Computed values

interstitial C in the subsurface of Al-terminated θ-CuAl<sub>2</sub>(001), C in its lowest-energy position at 2.15–5 Å depth, 1.4 atoms nm⁻² by rev-vdW-DF2 (remark: this method missed its lab check on pure metals) → E<sub>abs</sub> (C reference: CH<sub>4</sub>(g) − 2 H<sub>2</sub>(g), exothermic if < 0) 2.47 eV, energy with respect to surface-adsorbed C 0.38 eV
subsurface O interstitial in NiSi(010) (Ni/Si termination), in the b < a < c setting, O surface density 1.7 atoms/nm², most stable site in the first 2.15 Å below the surface by RPBE on rescaled rev-vdW-DF2 geometries (remark: the same calculation in rev-vdW-DF2 missed its lab check on pure metals) → absorption energy (O referenced to gas-phase H<sub>2</sub>O − H<sub>2</sub>, negative = exothermic) 2.14 eV, energy with respect to surface-adsorbed O 2.97 eV